First-principles data

BiSnBS4 in P21
functional: r²SCAN shifted to the HSE06 gap with spin–orbit coupling
refractive index at 589 nm (nearly perpendicular to the ab plane): 3.12
refractive index at 589 nm (at 5° from a): 3.27
refractive index at 589 nm (along b): 3.64

Ti₅MoIr₄ in P4/mmm, tetragonal
functional: DFT (r2SCAN)
resistivity times mean free path along worst axis: 40.5 ×10⁻¹⁶ Ω m²

HgCrPoO₆ in C2/c, monoclinic
functional: DFT (r2SCAN)
theoretical least direct gap: 0.93 eV
theoretical band gap with spin-orbit coupling: 0.85 eV
theoretical least direct gap with spin-orbit coupling: 0.91 eV

ZrCoGe₃ in Pbcm, orthorhombic
functional: DFT (r2SCAN)
energy of formation: -0.4 eV per atom

LaZn₇ in Immm, orthorhombic
functional: DFT (r2SCAN)
plasma frequency: 5.49 eV
rms Fermi velocity: 7.44 ×10⁵ m/s
resistivity times mean free path: 13.6 ×10⁻¹⁶ Ω m²
lowest plasma frequency: 4.85 eV
highest plasma frequency: 5.86 eV
resistivity times mean free path along best axis: 11.8 ×10⁻¹⁶ Ω m²

Ca₂Pt₃ZnAl₄ in P-4m2, tetragonal
functional: DFT (r2SCAN)
electrons per atom (filled shells, Pt 5d): 9.2
band centre from the Fermi level (filled shells, Pt 5d): -3.87 eV
electrons per atom (filled shells, Zn 3d): 9.9
band centre from the Fermi level (filled shells, Zn 3d): -7.73 eV
electrons per atom (filled shells, Al 3p): 2.4
band centre from the Fermi level (filled shells, Al 3p): -3.29 eV

Hf₂FeNiIr₂Al₂ in P-4m2, tetragonal
functional: DFT (r2SCAN)
nearest neighbours (Fe–Al): 2.66 Å
nearest neighbours (Ir–Al): 2.66 Å
nearest neighbours (Hf–Fe): 2.68 Å
nearest neighbours (Hf–Ir): 2.68 Å
nearest neighbours (Hf–Ni): 2.68 Å

C₁₀H₈Br₄Cu₂S₈ in P2₁/c, monoclinic
functional: r²SCAN+rVV10
elastic constant (C11): 39.5 GPa
elastic constant (C12): 10.8 GPa
elastic constant (C13): 15.0 GPa
elastic constant (C22): 17.0 GPa
elastic constant (C23): 10.3 GPa
elastic constant (C33): 27.7 GPa